DFT results

DFT-PBEsol gives SrLa2ZnO5 in I4/mcm, tetragonal an E_form of -2.85 eV/atom. MACE-MPA-0+D3(BJ) (machine-learned potential) predicts that AlTaO4 (aluminum orthotantalate) in F-43m, cubic has an E_form of -2.97 eV/atom. r2SCAN+rVV10 predicts that Al3PO7 in R3m has an E_form of -3.10 eV/atom. PET-OMat-S (machine-learned potential) predicts that HfZr2VN4 in P2/m, monoclinic has an E_form of -1.58 eV/atom. DFT-PBEsol gives BePbZn2S4 in I-42m, tetragonal an E_form of -0.69 eV/atom. DFT-r2SCAN predicts that ordered KSrAs0.5P0.5 in P-4m2, tetragonal has an E_form of -0.88 eV/atom. DFT-r2SCAN gives MgScNi in Cmcm an E_form of -0.25 eV/atom. DFT-HSE06 predicts that Ti4WGa3 in P4/mmm (remark: doubtful: it includes the strain energy of another functional's geometry) has an E_form of -0.39 eV/atom. DFT-r2SCAN predicts that LuRu2Ga2B in P4/mmm, tetragonal has an E_form of -0.60 eV/atom. DFT (LDA) predicts that Sc3NiZn2 in P4/mmm, tetragonal has an E_form of -0.44 eV/atom. TM gives Ca3MgTe4 in Pm-3m, cubic an E_form of -1.46 eV/atom. DFT-r2SCAN gives Mg2CdPd3Zn2 in Immm an E_form of -0.52 eV/atom. optB88-vdW predicts that Ti7Ir in Pm-3 (remark: doubtful: it includes the strain energy of another functional's geometry) has an E_form of -0.22 eV/atom. vdW-DF-cx predicts that LaFeGa5 in P4/mmm (remark: not the ground state; doubtful) has an E_form of -0.39 eV/atom. DFT (LDA) predicts that ordered Cd0.2Hg0.8Se in I-4, tetragonal (remark: doubtful: it includes the strain energy of another functional's geometry) has an E_form of -0.27 eV/atom. r2SCAN+D4 gives ordered K0.75Rb0.25Br in Cmmm, orthorhombic an E_form of -2.11 eV/atom. RPA@r2SCAN predicts that Co4NbV3 in I4/mmm has an E_form of -0.03 eV/atom. DFT-PBEsol predicts that LaLuCu2O2S2 in P4mm, tetragonal has an E_form of -2.06 eV/atom. OFR2 gives ordered W0.5Mo0.5Pt2 in P4/mmm, tetragonal an E_form of -0.32 eV/atom. DFT-HSE06 gives AgSn4 in I4/mmm, tetragonal an E_form of 0.14 eV/atom. PET-OMAD-S (machine-learned potential) predicts that In5AlAs6 in Pmm2 has an E_form of -0.23 eV/atom. DFT-r2SCAN predicts that BaAgSn3 in I4mm, tetragonal has an E_form of -0.44 eV/atom. DFT-HSE06 predicts that Sc4PdHg in P4/mmm, tetragonal has an E_form of -0.49 eV/atom. PET-OMat-S (machine-learned potential) predicts that CsLi2P in Pmmn, orthorhombic has an E_form of -0.55 eV/atom.